{"compound": "Ti5Mo3N4", "space_group": "Pmm2", "system": "substitutional Bi on the Mo site (site 1 of 3), 1/6 substitution", "method": "HSE06 hybrid DFT", "electronic density of states near the Fermi level (within about 0.4 eV) [states/eV per atom]": 0.426}
{"compound": "Al4AsSb3", "space_group": "I-42m", "system": "neutral As vacancy, 32-atom cell, from the pure elements", "method": "PET-OMat-S+D3(BJ) (machine-learned potential)", "E_form [eV]": 3.58}
{"compound": "VMoMnFeAl", "space_group": "R3m", "method": "DFT (PBEsol)", "ΔEf [eV atom⁻¹]": -0.26}
{"compound": "BaMnFeAs2", "space_group": "I-4m2", "method": "HSE06 hybrid DFT", "calculated E_gap [eV]": 0.00}
{"compound": "Ti2TaRh3", "space_group": "P4/mmm", "method": "HSE06 hybrid DFT", "calculated E_gap [eV]": 0.00}
{"compound": "(110) Zr3Co2Cu surface", "space_group": "P4/mmm", "system": "thickness t = 6.7 Å", "method": "r2SCAN meta-GGA", "mean nearest-neighbor separation [Å]": 2.643, "separation of the film's two opposite outermost atomic planes [Å]": 4.595, "shortest nearest-neighbor distance [Å]": 2.512}
{"compound": "Mg2C3", "space_group": "Pnnm", "system": "Ga substituting for Mg, 1 in 12", "method": "PBEsol+D3(BJ)", "remark": "doubtful: it includes the strain energy of another functional's geometry", "energy of substitution [eV]": 2.02}
{"compound": "ZrRu2Si2", "space_group": "I4/mmm", "system": "(100) surface, 6.1 Å film", "method": "r2SCAN meta-GGA", "mean nearest-neighbor separation [Å]": 2.448, "separation of the film's two opposite outermost atomic planes [Å]": 4.218, "shortest nearest-neighbor distance [Å]": 2.291}